Computed values

Crystal, Space group, System, Functional, Remark, Work function φ [eV], lab value
BaRh2In(10-10) surface, "R-3m, rhombohedral", 8.0 Å film, HISS, -, 3.28, -
Al5Se8(001) surface, "F-43m, cubic", 5.2 Å film, HISS, doubtful, 6.38, -
AuBi2F12, "P-1, triclinic", "freestanding sheet, 1 layer", HISS+SOC, -, 10.52, -
NaFeH3, P63/mmc, "(11-20) surface, 10.0 Å film", DFT-PBEsol, -, 3.32, -
CsPo(11-20) surface, "P63/mmc, hexagonal", 9.3 Å film, DFT (r2SCAN), doubtful, 3.19, -
VAu3(100) surface, "P4/nmm, tetragonal", 9.3 Å film, DFT (LDA), -, 4.87, -
FePtPdNi(100) surface, "I-4m2, tetragonal", 5.7 Å film, DFT (r2SCAN), -, 4.83, -
Mo2AlC(11-20) surface, "R3m, rhombohedral", 4.5 Å film, HISS, -, 3.89, -
BaLa4(101) surface, "I4/mmm, tetragonal", 3.7 Å film, r2SCAN+SOC, -, 2.79, -
ZrPd2Zn2(101) surface, "P4/mbm, tetragonal", 10.6 Å film, DFT-PBEsol, -, 4.09, -
PdNi4Cu4(100) surface, "I4/mmm, tetragonal", 7.6 Å film, HISS, doubtful, 4.21, -
CaYPt2(110) surface, "Fm-3m, cubic", 7.3 Å film, DFT-PBEsol, -, 3.26, -
Sc5As4Se(110) surface, "I4/m, tetragonal", 18.1 Å film, r2SCAN+D3(BJ)-ATM, -, 3.77, -
fluorite protactinium(IV) oxide(111) surface, -, 12.5 Å film, DFT (r2SCAN), -, 2.49, -
Ti3In3Al2, P-62m, "(10-10) surface, 19.2 Å film", HSE12s, -, 3.92, -
NbV5(10-10) surface, "P-3m1, trigonal", 3.7 Å film, DFT (r2SCAN), -, 4.18, -
TiZnGa(11-20) surface, "P-6m2, hexagonal", 4.2 Å film, rev-vdW-DF2, -, 4.68, -
BaCoRhGe2(100) surface, "I-4m2, tetragonal", 6.1 Å film, optPBE-vdW, -, 3.51, -
SrPdAuSi2, I-4m2, "(100) surface, 8.7 Å film", DFT (LDA), -, 4.16, -
Zr5RhZn4(110) surface, "P4/mmm, tetragonal", 9.4 Å film, r2SCAN+SOC, -, 4.08, -
hafnium(IV) telluride, "R-3m, rhombohedral", "freestanding sheet, 3 layers", GAM, doubtful, 4.57, -
La2Au4Ag3(001) surface, "Fmmm, orthorhombic", 21.7 Å film, r2SCAN+SOC, -, 3.79, -
CaNi2Ga2, -, "thin film exposing the (100) face, about 8 Å thick, with Li for the outermost Ca", HISS, -, 4.17, -
HfSi2, P6222, "(11-20) surface, 10.6 Å film", hybrid DFT (HSE06), -, 3.37, HfSi2 (Cmcm): work function = 4.51 eV (298 K)
CaMgY2, -, "(110) film, about 8 Å thick (on the ordered crystal's own axes)", EV93, -, 2.78, -
HfPtPd2(100) surface, "I4/mmm, tetragonal", 5.9 Å film, hybrid DFT (HSE06), -, 4.27, -
Zr4Mn(100) surface, "I4/m, tetragonal", 11.7 Å film, vdW-DF-C09, -, 2.93, -
Nb5Cu(110) surface, "P4/mmm, tetragonal", 7.0 Å film, hybrid DFT (HSE06), -, 4.60, -
Ta2WMn(110) surface, "Fm-3m, cubic", 11.1 Å film, DFT (LDA), -, 4.55, -
YbCu2Si2(100) surface, "I4/mmm, tetragonal", 3.9 Å film, DFT (LDA), -, 4.22, -
Y5AuTe4, -, "thin film exposing the (001) face, about 9 Å thick (on the ordered crystal's own axes), with In for the outermost Y", HISS, doubtful: this k-mesh is coarse for a metal, 4.04, -
CoNiSi2(010) surface, "Pmc21, orthorhombic", 5.8 Å film, DFT (r2SCAN), -, 4.30, -